crystal; space group; case; functional; remark; result
Mn4Pd2Cu2N(101) surface; No. 139; -; r2SCAN; -; γ_surf 1.63 J/m2
Ni3Ta7O19; No. 176; -; r2SCAN; the magnetic order is undecided; magnetic moment per atom 0.10 Bohr magnetons per atom
ScTiN2; R-3m; -; r2SCAN; -; atomic volume 10.3 Å^3/atom
CrSi2O5; No. 12; transition: Néel; HSE06 fit to orders, Monte Carlo; -; T_N from exchange constants fitted to HSE06 energies of spin configurations 304 K
Ni2ZrO5; Pnnm; -; r2SCAN+U; -; E_form -1.90 eV/atom
Cr2P; No. 62; -; r2SCAN; -; magnetic moment per atom 0.00 Bohr magnetons per atom
Mn3SiB; No. 221; -; r2SCAN; -; "maximum on-site magnetic moment 3.00 μ_B; μ_0M_s 1.75 T; abs((N_↑ − N_↓)/(N_↑ + N_↓)) at EF 13 %; energy of the lowest non-ferromagnetic order relative to the ferromagnetic state 52 meV per magnetic atom"
ZrTiMn3Si; No. 186; -; r2SCAN; -; E_form -0.38 eV/atom